DFT results

When the TiN/AlN/GaN structure under +0% strain with a 13-monolayer AlN barrier and In in channel plane 5 is calculated with LDA (remark: planes in order from the GaN), the sheet carrier concentration is 30.5 10¹²/cm², the ⟨ΦB⟩ is 1.92 eV, the smallest buckling amplitude among the nitride planes is 0.54 angstrom, the depth of the electron gas is 9.26 angstrom and the sub-band splitting is 0.817 eV.
We ran LDA on Hf/AlN (14 ML)/GaN at −2.4% strain with In in channel plane 4 (remark: planes in order from the GaN) and found that its sheet carrier concentration is 39.1 10¹²/cm², its ⟨ΦB⟩ is 1.65 eV, its smallest buckling amplitude among the nitride planes is 0.58 angstrom, its depth of the electron gas is 7.62 angstrom and its sub-band splitting is 1.12 eV.
When the −0.7%-strained heterostructure on GaN with the barrier sequence (AlN)_10(GaN)_1, a top contact of NbC and In incorporated in channel plane 4 is calculated with PBE (remark: planes in order from the GaN), the sheet carrier concentration is 15.7 10¹²/cm², the ⟨ΦB⟩ is 2.12 eV, the smallest buckling amplitude among the nitride planes is 0.59 angstrom, the depth of the electron gas is 8.06 angstrom and the sub-band splitting is 1.05 eV.
We ran LDA on HfN on nitride planes Al·Al·Al·Al·Al·Al·Al·Al·Al·Al·Al·Al·Al·Al on GaN at −2.4% strain, In in channel plane 4 (remark: planes in order from the GaN) and found that its sheet carrier concentration is 41.2 10¹²/cm², its ⟨ΦB⟩ is 1.54 eV, its smallest buckling amplitude among the nitride planes is 0.58 angstrom, its depth of the electron gas is 7.59 angstrom and its sub-band splitting is 1.11 eV.
When the TiC/AlN/GaN structure under −2.4% strain with a 13-monolayer AlN barrier and In in channel plane 3 is calculated with PBE (remark: planes in order from the GaN), the sheet carrier concentration is 16.7 10¹²/cm², the ⟨ΦB⟩ is 2.42 eV, the smallest buckling amplitude among the nitride planes is 0.61 angstrom, the depth of the electron gas is 6.00 angstrom and the sub-band splitting is 1.15 eV.
We ran PBE on NbN/(AlN)_12/GaN (ε = −0.3%, In at channel plane no. 3) (remark: planes in order from the GaN) and found that its sheet carrier concentration is 32.0 10¹²/cm², its ⟨ΦB⟩ is 1.62 eV, its smallest buckling amplitude among the nitride planes is 0.58 angstrom, its depth of the electron gas is 5.77 angstrom and its sub-band splitting is 1.01 eV.